Simulation summary

At the vdW-DF3-opt2 level, CsAgTe (P-6m2, #187) shows a Debye temperature from elastic constants of 160.8 K.

At the DFT-LDA level, LuCoH6 (R-3m, #166) (remark: without LO-TO splitting) shows a maximum zone-center phonon frequency (no LO-TO splitting) of 2038 cm^-1.

According to PET-MAD-S 1.6 (machine-learned potential), W2TiSi2C5 (R3m, #160) has an E_f of 0.10 eV atom⁻¹.

At the GGA-PBEsol level, CdSiN2 (I-42d, #122) (+1.2% equibiaxial strain in (001)) shows a static dielectric constant of 11.6.